crystal & system & functional & remark & quadrupole coupling C_Q of ¹⁷O [MHz] & field-gradient asymmetry η \\
\hline
amorphous In-Ga-Zn oxide (In:Ga:Zn = 3:2:1) & O atom (bonded to 1 Ga and 2 Zn at 1.82 to 1.93 Å), defect-free, quenched sample 4 & r2SCAN meta-GGA & such values missed their lab check; a learned potential made the glass & -3.85 & 0.73 \\